{"formula": "Mo", "sg": "Im-3m, #229", "case": "free-standing (110) nanofilm (thickness 0.89 nm), thickness of 4 atomic planes", "xc": "r²SCAN", "g(E_F), electronic density of states per atom at the Fermi level [states/(eV atom)]": 0.846}
{"formula": "amorphous Mo3Si", "case": "melt-quenched", "xc": "r²SCAN on PBEsol geometries", "remark": "not fully relaxed; a learned potential made the glass", "total DOS per atom at the Fermi energy [states/(eV atom)]": 0.66, "energy above the Pm-3n crystal [eV/atom]": 0.355}
{"formula": "Al1 Ru1", "sg": "Pm-3m, #221", "case": "free-standing [110] NW (diameter 1.2 nm), 36 atoms per unit cell, composition Al18Ru18", "xc": "RPBE on rescaled r²SCAN geometries", "remark": "functionals differ widely on its moments", "g(E_F), electronic density of states per atom at the Fermi level [states/(eV atom)]": 0.970}
{"formula": "Al3 Ru2", "sg": "I4/mmm, #139", "case": "oxygen atoms inserted at random interstitial positions, 6.0 for every 100 atomic sites of the perfect crystal", "xc": "r²SCAN on PBEsol geometries", "remark": "a cell changed shape, which a film might not allow", "g(E_F), electronic density of states per atom at the Fermi level [states/(eV atom)]": 0.26}
{"formula": "Al1 Ni1", "sg": "Pm-3m, #221", "case": "free-standing [111] NW (diameter 0.65 nm), 14 atoms per unit cell, composition Al7Ni7", "xc": "PBEsol on rescaled r²SCAN geometries", "g(E_F), electronic density of states per atom at the Fermi level [states/(eV atom)]": 0.536}
{"formula": "N1 W2", "sg": "I4_1/amd, #141", "case": "C randomly substituted for N, c = 3.1/100 per lattice site, or 9% relative to N sites only", "xc": "LDA on PBEsol geometries", "g(E_F), electronic density of states per atom at the Fermi level [states/(eV atom)]": 0.55}
{"formula": "Al3 Sc1", "sg": "Pm-3m, #221", "case": "nitrogen atoms inserted at random interstitial positions, 12.0 for every 100 atomic sites of the perfect crystal", "xc": "GGA-PBEsol", "g(E_F), electronic density of states per atom at the Fermi level [states/(eV atom)]": 0.35}
{"formula": "Os", "sg": "P6_3/mmc, #194", "case": "free-standing [2-1-10] NW (diameter 1.23 nm), 23-atom repeat unit", "xc": "RPBE on rescaled r²SCAN geometries", "remark": "functionals differ widely on its moments; its moments gain little, and may vanish with more k-points", "g(E_F), electronic density of states per atom at the Fermi level [states/(eV atom)]": 1.07}